DFT results

When As2 Ga3 P1 (I4̄m2) is calculated with DFT-PBE, the bulk modulus is 66 GPa. In experiments on InP (zincblende, F-43m), the bulk modulus is 71.1 GPa (300 K, derived from measured elastic constants, ultrasonic wave velocity). When wurtzite InP (P6₃mc) is calculated with DFT-PBEsol, the bulk modulus is 67 GPa.